- alpha-quartz GeO2, migration of the zinc interstitial, path: the lowest for long-range travel along one line, charge +2: HSE06 hybrid DFT (remark: a rival form or path lies close; not checked against measurements) lowest principal component of the activation elastic dipole tensor, transition state minus the orientation average of the ground state (positive if the crystal expands) -2.0 eV, middle eigenvalue of ΔP = P_saddle − ⟨P_ground state⟩, with ⟨ ⟩ the average over orientations (positive for lattice expansion) -1.8 eV, max. principal value of the migration dipole tensor, transition state minus orientational average of the ground state (> 0 for expansion) 2.5 eV
- zinc-blende GaAs (F-43m), S migration by the interstitial mechanism, path: the lowest for long-range travel, charge 0: r2SCAN meta-GGA (remark: this method missed its lab check) lowest principal component of the activation elastic dipole tensor, transition state minus the orientation average of the ground state (positive if the crystal expands) -5.6 eV, middle eigenvalue of ΔP = P_saddle − ⟨P_ground state⟩, with ⟨ ⟩ the average over orientations (positive for lattice expansion) 4.0 eV, max. principal value of the migration dipole tensor, transition state minus orientational average of the ground state (> 0 for expansion) 6.0 eV
- sphalerite ZnSe, migration of the fluorine interstitial, path: the lowest for long-range travel, charge -1: HSE06 hybrid DFT (remark: not checked against measurements) lowest principal component of the activation elastic dipole tensor, transition state minus the orientation average of the ground state (positive if the crystal expands) -3.8 eV, middle eigenvalue of ΔP = P_saddle − ⟨P_ground state⟩, with ⟨ ⟩ the average over orientations (positive for lattice expansion) -2.4 eV, max. principal value of the migration dipole tensor, transition state minus orientational average of the ground state (> 0 for expansion) 4.8 eV
- zinc-blende SiGe (F-43m), W migration by the interstitial mechanism, an ordered alloy, path: the lowest for long-range travel, charge 0: r2SCAN meta-GGA (remark: a change of spin could lower the barrier; a doubtful electronic state; not checked against measurements) lowest principal component of the activation elastic dipole tensor, transition state minus the orientation average of the ground state (positive if the crystal expands) 3.8 eV, middle eigenvalue of ΔP = P_saddle − ⟨P_ground state⟩, with ⟨ ⟩ the average over orientations (positive for lattice expansion) 9.4 eV, max. principal value of the migration dipole tensor, transition state minus orientational average of the ground state (> 0 for expansion) 12.1 eV
- Mg1 O1 (Fm-3m, No. 225), migration of the gold interstitial, path: the lowest for long-range travel, charge +1: HSE06 hybrid DFT (remark: not checked against measurements) lowest principal component of the activation elastic dipole tensor, transition state minus the orientation average of the ground state (positive if the crystal expands) -2.9 eV, middle eigenvalue of ΔP = P_saddle − ⟨P_ground state⟩, with ⟨ ⟩ the average over orientations (positive for lattice expansion) 0.7 eV, max. principal value of the migration dipole tensor, transition state minus orientational average of the ground state (> 0 for expansion) 3.0 eV
- BN (F-43m), F migration by the vacancy mechanism, path: the lowest for long-range travel, on N's site, paired with a vacancy of N, charge +3: HSE06 hybrid DFT (remark: the pair may not be bound; a rival form or path lies close; not checked against measurements) lowest principal component of the activation elastic dipole tensor, transition state minus the orientation average of the ground state (positive if the crystal expands) -9.1 eV, middle eigenvalue of ΔP = P_saddle − ⟨P_ground state⟩, with ⟨ ⟩ the average over orientations (positive for lattice expansion) -1.4 eV, max. principal value of the migration dipole tensor, transition state minus orientational average of the ground state (> 0 for expansion) 35.7 eV
- Ca1 F2 (Fm-3m, No. 225), migration of the zinc interstitial, path: the lowest for long-range travel, charge +2: r2SCAN meta-GGA (remark: a rival form or path lies close; not checked against measurements) lowest principal component of the activation elastic dipole tensor, transition state minus the orientation average of the ground state (positive if the crystal expands) 3.1 eV, middle eigenvalue of ΔP = P_saddle − ⟨P_ground state⟩, with ⟨ ⟩ the average over orientations (positive for lattice expansion) 8.1 eV, max. principal value of the migration dipole tensor, transition state minus orientational average of the ground state (> 0 for expansion) 8.7 eV
- β-SiC, migration of the molybdenum interstitial, path: the lowest for long-range travel, charge 0: HSE06 hybrid DFT (remark: not checked against measurements) lowest principal component of the activation elastic dipole tensor, transition state minus the orientation average of the ground state (positive if the crystal expands) -7.2 eV, middle eigenvalue of ΔP = P_saddle − ⟨P_ground state⟩, with ⟨ ⟩ the average over orientations (positive for lattice expansion) -1.1 eV, max. principal value of the migration dipole tensor, transition state minus orientational average of the ground state (> 0 for expansion) 13.2 eV
- bixbyite Y2O3, nitrogen–vacancy pair moving on the oxygen sublattice, path: the lowest for long-range travel, charge -1: r2SCAN meta-GGA (remark: a rival form or path lies close; not checked against measurements) lowest principal component of the activation elastic dipole tensor, transition state minus the orientation average of the ground state (positive if the crystal expands) -2.7 eV, middle eigenvalue of ΔP = P_saddle − ⟨P_ground state⟩, with ⟨ ⟩ the average over orientations (positive for lattice expansion) 1.3 eV, max. principal value of the migration dipole tensor, transition state minus orientational average of the ground state (> 0 for expansion) 5.2 eV
- bixbyite Sc2O3, hafnium–vacancy pair moving on the scandium sublattice, path: the lowest for long-range travel, charge -2: HSE06 hybrid DFT (remark: not checked against measurements) lowest principal component of the activation elastic dipole tensor, transition state minus the orientation average of the ground state (positive if the crystal expands) -15.8 eV, middle eigenvalue of ΔP = P_saddle − ⟨P_ground state⟩, with ⟨ ⟩ the average over orientations (positive for lattice expansion) 0.6 eV, max. principal value of the migration dipole tensor, transition state minus orientational average of the ground state (> 0 for expansion) 5.8 eV